Calculated properties

polar orthorhombic HfO₂ (space group Pca2_1) with 12.5% of the cations replaced by V and 6.25% of the anions replaced by N, zero external stress, one Hf₂₈V₄O₆₀N₄ SQS supercell, one domain, index 1 for the long axis and 3 for the polar axis, pointing along P relative to fluorite / HSE06 (remark: not checked against measurements) / piezoelectric constant e33 -2.28 C/m² / piezoelectric constant e31 -3.45 C/m² / piezoelectric constant e32 -1.25 C/m² / piezoelectric constant e15 -0.67 C/m² / piezoelectric constant e24 0.31 C/m²
TiSi (space group Pnma), Be diffusion by exchange with a vacancy, substituting for Si, with an Si vacancy partner, cell setting b < c < a / r2SCAN / Bader charge of Be (at the transition state) 0.28 e / magnetic moment of Be (at the transition state) 0 μB / relaxation volume (at the transition state) 1.0 Å³ / shortest Be-Si distance (at the transition state) 2.20 Å / shortest Be-Ti distance (at the transition state) 2.35 Å
adsorbate-free GaN(101̄0), reaction GaCl3(g) → GaCl2* + Cl* (dissociative adsorption; GaCl2 goes to the Ga atom and Cl to the N atom) at two top atoms that face each other across a trough (bare Ga and bare N), surface cell area 1.32 nm² / HSE06-D3(BJ)//r2SCAN+rVV10 (remark: not checked against measurements) / adsorption energy before reaction (negative if bound) -3.47 eV
amorphous 1:1:2 indium-gallium-zinc oxide, O atom (bonded to 1 Ga and 3 Zn; 3.84 Å from the defect) at an O vacancy (charge +2; the missing O was bonded to 4 Zn; nearest metals Zn at 1.9 Å, Zn at 2.2 Å, Zn at 2.4 Å, Zn at 2.7 Å and Zn at 2.9 Å) / r2SCAN (remark: such values missed their lab check; a learned potential made the glass) / quadrupole coupling C_Q of ¹⁷O 2.91 MHz / field-gradient asymmetry η 0.79
bixbyite In₂O₃ (space group Ia3̄), (Hᵢ + Oᵢ) complex, total spin moment of 1 μB in the +2 charge state and 0 μB in the +1 charge state, with a metastable structure in the +1 charge state / HISS (remark: the pair isn't bound at some charges; this method missed its lab check) / transition level above valence band (+2/+1) 1.09 eV / transition level below conduction band (+2/+1) 2.46 eV
W (space group Pm3̄n), A15-type, [100] tensile loading, transverse and shear stresses relaxed / r2SCAN / stiffness of the softest long-wavelength acoustic wave (at 10% tensile strain) 33.5 GPa / stiffness of the softest long-wavelength acoustic wave (at 12.5% tensile strain) 24.1 GPa
gas-phase ligand exchange between NbI₅ and SiH₂Cl₂ to form NbHI₄ and SiHCl₂I / ωB97M-V//ωB97X-D3(BJ) (remark: not checked against measurements) / reaction enthalpy at 298 K -6.8 kJ/mol / Gibbs energy of reaction at 100 °C and 1 bar -13.0 kJ/mol / Gibbs energy of reaction at 200 °C and 1 bar -15.0 kJ/mol / Gibbs energy of reaction at 300 °C and 1 bar -17.1 kJ/mol / Gibbs energy of reaction at 400 °C and 1 bar -19.3 kJ/mol
sapphire (Al₂O₃), point defect Moᵢ, charge +1, spin 1/2, about Ci symmetry, nucleus: Al with 6 O at 1.83 to 2.00 Å, 2.85 Å from the atom with the most spin, mean of 2 alike / HSE06 (remark: the sign means little, as η is near 1) / quadrupole coupling eQVzz/h of ²⁷Al -2.36 MHz / field-gradient asymmetry η 0.92
H⁺ release from [In(C₂HO₄)(H₂O)₅]²⁺ yielding [In(C₂O₄)(H₂O)₄]⁺ + H₂O in water, ligand, in any protonation state: oxalate / ωB97M-V/SMD//B3LYP-D4 with 12 explicit outer waters plus a DLPNO-CCSD(T) correction found without them (remark: the same calculation in ωB97M-V/SMD missed its lab check; the method's mean absolute error on like measurements is 1.9 log units) / pKa at 25 °C -4.2
amorphous AlN with one added Ir atom, q = 0, cell-to-cell mean / PBEsol on r2SCAN geometries (remark: not checked against measurements; a learned potential made the glass; a lower path may be missing) / barrier to migrate 10 Å from its lowest site 3.59 eV
AlN, (Ga(Al) + S(N)) complex, charge -1, atom: S with 3 Al at 2.21 to 2.24 Å and 1 Ga at 2.44 Å, part of the defect / HSE06 ΔSCF on r2SCAN geometries (remark: such values missed their lab check, which had only other elements) / core-level S 2p binding-energy shift (relative to S on N's site at charge +1) -1.21 eV
α-cristobalite SiO₂(101) surface with 4.9 single silanol groups per nm², Ru atom (in HORu; bonded to O, and to O of the surface) of the adsorbed product of the step O-Ru(C5H5)* + H2O + H2O → O-Ru(OH)* + CpH + H2O (earlier: RuCp2 binds at O-H and loses Cp as CpH), θ = 0.61 nm⁻² / r2SCAN on r2SCAN+rVV10 geometries (remark: the product may have lower forms; less sure, as electrons probably drifted into a level that the hole pulls down) / Bader charge of Ru (with the core hole, counting its charge) 1.19 e / local spin moment of Ru (with the core hole) 2.49 μB / adsorbate's gain of Bader electrons with the core hole (which overstates the charge transfer) 0.67
hexagonal La₂O₃, point defect C(La), total magnetic moment 1 μB for q = -4 and 0 μB for q = -5 / HSE06 (remark: the same atoms are lower as another defect; an unsure charge correction) / mass-weighted displacement ΔQ between the charge states (-4/-5) 4.78 amu^½ Å / largest displacement of an atom between the charge states (-4/-5) 0.48 Å
gaseous Mo(C2H4)(CO)3, name: tricarbonyl(ethylene)molybdenum / G0W0@ωB97X-D3(BJ)//ωB97X-D3(BJ) (remark: not checked against measurements) / binding energy of occupied level 13 (counted from the highest, with levels of like energy grouped) 16.6 eV / binding energy of occupied level 14 (counted from the highest, with levels of like energy grouped) 17.9 eV / binding energy of occupied level 15 (counted from the highest, with levels of like energy grouped) 18.4 eV / binding energy of occupied level 16 (counted from the highest, with levels of like energy grouped) 20.0 eV / binding energy of occupied level 17 (counted from the highest, with levels of like energy grouped) 24.8 eV / binding energy of occupied level 18 (counted from the highest, with levels of like energy grouped) 33.4 eV
decomposition of surface-bound MoO₂F₂ to surface-bound MoO₂F and F on Mo(110) with 10.7 coadsorbed O atoms per nm², 1.12 nm² surface supercell / optB88-vdW//rev-vdW-DF2 (remark: the same calculation in rev-vdW-DF2 missed its lab check on clean surfaces' barriers; the layer has a lower arrangement that the search missed; the layer rearranges into a higher form than its reference, and a lower one may exist) / energy of the transition state relative to the gas-phase reactant -2.27 eV / energy of the transition state less that on the clean surface, both relative to the gas 1.40 eV
amorphous-phase Ga₂O₃, Ga atom (bonded to 4 O; 3.65 Å from the defect) at an O vacancy holding one H (charge +1; as H on metal; the missing O was bonded to 3 Ga; nearest metals Ga at 1.8 Å, Ga at 2.2 Å, Ga at 2.3 Å, Ga at 3.1 Å and Ga at 3.6 Å) / HSE06 on r2SCAN geometries (remark: such values missed their lab check; a learned potential made the glass; the sign means little, as η is near 1) / quadrupole coupling C_Q of ⁷¹Ga 16.6 MHz
cubic ZnS, point defect Ge(Zn), total magnetic moment 1 μB for q = +1 and 0 μB for q = 0 / HSE06 / mass-weighted displacement ΔQ between the charge states (+1/0) 2.23 amu^½ Å / largest displacement of an atom between the charge states (+1/0) 0.17 Å
gas-phase proton-transfer reaction WOF₃I + HI → WOF₂I₂ + HF / PBE0-D3(BJ)//ωB97X-D3(BJ) (remark: the same calculation in ωB97M-V missed its lab check on transition metals' reaction enthalpies) / reaction enthalpy at 298 K 19.6 kJ/mol
amorphous In-Ga oxide (In:Ga = 1:5), O atom (bonded to 1 In and 3 Ga; to 1 In and 2 Ga without the defect; 3.06 Å from the defect) at an O vacancy (charge +2; the missing O was bonded to 3 Ga; nearest metals Ga at 1.9 Å, Ga at 2.2 Å, Ga at 2.8 Å, Ga at 3.0 Å and Ga at 3.3 Å) / LAK on r2SCAN geometries (remark: such values missed their lab check; a learned potential made the glass; includes a lasting rearrangement of the glass) / quadrupole coupling C_Q of ¹⁷O -2.15 MHz
amorphous 3:2:1 indium-gallium-zinc oxide, Zn atom (bonded to 5 O; 3.50 Å from the defect) at interstitial H (charge -1; as H on metal; nearest metals Ga at 1.7 Å, Zn at 1.7 Å, Ga at 2.4 Å, In at 2.9 Å and In at 2.9 Å) / HSE06 on r2SCAN geometries (remark: such values missed their lab check; a learned potential made the glass; usually not the lowest form at this charge) / quadrupole coupling C_Q of ⁶⁷Zn 4.9 MHz
Si0.5Ge0.5(100)-(2×1), with one Cl on each dimer atom, one impact of a neutral 50 eV Ar atom, incident along the normal, on a line that passes 1.58 Å from Cl 1.9 Å above the top and 1.82 Å from Si 2.5 Å below the top, slab at 0 K, at the moment of the greatest force on the projectile / r2SCAN+rVV10 on r2SCAN geometries (remark: not checked against measurements; one trajectory, not a mean) / potential energy (relative to the slab at rest and the projectile far away) 27.78 eV
bare monoclinic HfO2(-111), one impact of a neutral 50 eV Ar atom, incident at 55° from the normal, on a line that passes 1.49 Å from O 0.6 Å below the top and 0.70 Å from Hf 0.9 Å below the top, slab at 0 K, depths below the host's highest atom, negative above it / r2SCAN molecular dynamics (remark: one trajectory, not a mean) / depth of the projectile (at 25.9 fs) -1.31 Å / depth of the projectile (at 30.1 fs) -0.95 Å / depth of the projectile (at 43.5 fs) -0.02 Å / depth of the projectile (at 48.8 fs) 0.15 Å / depth of the projectile (at 55.7 fs) 0.02 Å / depth of the projectile (at 84.2 fs) -1.79 Å
gaseous TiC11F3H17, the monomer of Ti2(C11H17)2F6 (C11H17 has SMILES CCc1c(C)c(C)[c-](C)c1C), from the P21/c structure with 8 formula units per primitive unit cell / rev-vdW-DF2 / dipole moment 4.66 D
HfC (space group Fm3̄m), Rh diffusion by exchange with a vacancy, occupying the Hf lattice site, associated with a missing Hf atom / r2SCAN (remark: this method missed its lab check; a lower path may be missing) / activation energy of diffusion at a fixed vacancy concentration 3.42 eV